Simulation summary

GLLB-SC predicts that half-Heusler GePdTi ((110)-plane biaxial strain: -0.75%) has a calculated minimum direct energy gap of 1.615 eV.